Calculations on double perovskite IrLa2MgO6 with r²SCAN+D3(BJ) yield a net moment of 0.10 μB per atom.
With HISS, we obtain for the (11-20) facet of trigonal AlCoRhRu (P3m1, trigonal) (4.1 Å film) a net moment of 1.12 μB per atom.
Calculations on a slab cut parallel to the (001) plane of CoTi2 (about 10 Å thick ({100} on the underlying cubic axes), with V for the outermost Ti) with GGA-PBEsol (remark: doubtful) yield a net moment of 0.84 μB per atom.
Calculations on C15 TiCo2 (Fd-3m) with r²SCAN-L yield a net moment of 0.51 μB per atom.
With LDA+U, we obtain for the (10-11) surface of MgMn2F6 (R-3) (9.2 Å film) a net moment of 1.11 μB per atom.
With vdW-DF2, we obtain for the (100) facet of monoclinic VBaAs2O8 (C2/m, monoclinic) (12.3 Å film) a net moment of 0.03 μB per atom.
With HSE12, we obtain for tetragonal ZnNi2Co (I4/mmm, tetragonal) a net moment of 0.77 μB per atom.
With HSEsol, we obtain for the (11-20) facet of hexagonal IrMn2N (P-6m2, hexagonal) (11.9 Å film) a net moment of 1.99 μB per atom.